{"compound": "Sc2O2S (scandium oxysulfide)", "space_group": "No. 164", "method": "r²SCAN", "remark": "without LO-TO splitting", "top optical phonon [cm-1]": 521}